| crystal | space group | method | cell volume per atom [Å³ per atom] |
|---|---|---|---|
| NaCuF₂ | R3̄m, no. 166 | HSE06+D3 | 14 |